Computed values

cubic titanium(III) nitride (TiN) (Fm-3m, No. 225), cleavage fracture on a (100) plane decorated with Si_Ti substitutional defects, 2.79 Si/nm² (1 per 4 in-plane primitive cells), charge-neutral cell, cleaved between planes 2.12 Å apart, Ti and N in the outermost layer of both faces by RPBE on rescaled r²SCAN geometries (remark: not checked against measurements) → rigid ΔW_sep per Si atom (doped minus pure crystal) -0.07 eV, σ_max of the rigid traction–separation curve (estimated at the r²SCAN peak position) 27.8 GPa, relative shift of the maximum traction from the pure-crystal value, estimated at the opening of maximum traction in r2SCAN 3.4 %